Simulation summary

## clean, 2×1-reconstructed (001) face of silicon, band of the scissor of SiH2 bonded to C and Ge (one mode per cell) at the reacting site after the step SiH3CH3(g) → SiH2CH3* + H* (at the two atoms of one dimer (bare Si and bare Ge)), 2.4 nm² cell
PBEsol results
remark: not checked against measurements; the product may have lower forms; rough, from few k-points
IR intensity per cell summed over both in-plane directions: 82 km/mol

## α-cristobalite SiO2(101) with 4.9 single silanols per nm², band of the antisymmetric C-H stretch of CH3 bonded to C (2 modes per cell) at the reacting site after the step O-H* + Ru(EtCp)(dmpd) → O-Ru(EtCp)* + Hdmpd (dmpd = 2,4-dimethylpentadienyl), 1.6 nm² cell
PBEsol results
remark: not checked against measurements; the product may have lower forms; rough, from few k-points
IR intensity per cell summed over both in-plane directions: 28 km/mol

## clean Co(0001) surface, band of the in-plane vibration of H bonded to three Co (the lower in wavenumber of 2 such; one mode per cell) at the reacting site after the step EtSH → SEt* + H* (EtSH dissociates at a bond to H), 0.8 nm² cell
rev-vdW-DF2 results
remark: not checked against measurements; the product may have lower forms
infrared band strength per cell for out-of-plane polarisation: 0.0 km/mol

## bare AlN(10-10), band of the symmetric Si-C stretch of CH3 bonded to Si (mixed with the skeletal bend at Al bonded to four N; one mode per cell) at the reacting site after the step SiMe3(NMe2) → SiMe3* + NMe2*, 0.9 nm² cell
r2SCAN+rVV10 results
remark: not checked against measurements; the product may have lower forms
infrared band strength per cell for out-of-plane polarisation: 9.2 km/mol

## hydroxylated α-Al₂O₃(0001) with a bridging OH density of 15.3 nm⁻², band of the twist of SiH2 bonded to Cl and O (mixed with the bend of OH bonded to two Al; one mode per cell) at the reacting site after the step O-H* + SiH2Cl2 → O-SiH2Cl* + HCl, 1.4 nm² cell
r2SCAN+rVV10 results
remark: not checked against measurements; the product may have lower forms
infrared band strength per cell for out-of-plane polarisation: 0.3 km/mol

## β-Si₃N₄(0001) surface terminated with 6.0 NH₂ and 6.0 NH per nm², band of the rock of CH3 bonded to Si (mixed with the bend of NH bonded to two Si; the 3rd highest in wavenumber of 3 such; 2 modes per cell) at the reacting site after the step N-H* + SiMe3Cl → N-SiMe3* + HCl, 1.5 nm² cell
PBEsol results
remark: not checked against measurements; the product may have lower forms; less sure, as it couples to atoms that were held; rough, from few k-points
IR intensity per cell summed over both in-plane directions: 6.7 km/mol

## amorphous InGaZnO₄ surface model (OH coverage = 6.9 nm⁻²), band of the torsion of OH bonded to Ga (mixed with the bend of OH bonded to two Zn; 2 modes per cell), 1.2 nm² cell
PBEsol results
remark: not checked against measurements; one small patch, and a learned potential made the glass; rough, from few k-points
IR intensity per cell summed over both in-plane directions: 160 km/mol

## bare Mo(110), band of the symmetric Mo-F stretch of F bonded to three Mo (one mode per cell) at the reacting site before the step F* + H* → HF (earlier: HF dissociates at a bond to H), 1.1 nm² cell
PBEsol results
remark: not checked against measurements
infrared band strength per cell for out-of-plane polarisation: 2.6 km/mol

## hydroxylated bixbyite In₂O₃(111) slab carrying 3.4 bridge-bonded OH per nm², band of the bend of OH bonded to three In (the higher in wavenumber of 2 such; 3 modes per cell) at the reacting site before the step O-H* + HfCl4 → O-HfCl3* + HCl, 1.8 nm² cell
PBEsol results
remark: not checked against measurements
infrared band strength per cell for out-of-plane polarisation: 0.4 km/mol

## otherwise H-covered Ge(001)-2×1, band of the umbrella of SiH3 bonded to Ge (2 modes per cell) at the reacting site after the step Si2H6(g) → SiH3* + SiH3* (at the two atoms of one dimer (bare Ge and bare Ge)), 2.6 nm² cell
PBEsol results
remark: not checked against measurements; the product may have lower forms
infrared band strength per cell for out-of-plane polarisation: 190 km/mol

## HfO₂(1̄11) (monoclinic, hydroxylated, terminal OH 2.3/nm², bridging OH 2.3/nm²), band of the antisymmetric C-H stretch of CH3 bonded to C (2 modes per cell) at the reacting site after the step OH* + EtSH → SEt* + H2O, 1.3 nm² cell
rev-vdW-DF2 results
remark: not checked against measurements; the product may have lower forms
infrared band strength per cell for out-of-plane polarisation: 26 km/mol

## clean Cu(111) surface, band of the C-C stretch of CH bonded to two C (mixed with the bend of CH bonded to two C; the 3rd highest in wavenumber of 3 such; one mode per cell) at the reacting site after the step aniline → NHPh* + H* (aniline dissociates at a bond to H), 0.9 nm² cell
rev-vdW-DF2 results
remark: not checked against measurements; the product may have lower forms
infrared band strength per cell for out-of-plane polarisation: 0.2 km/mol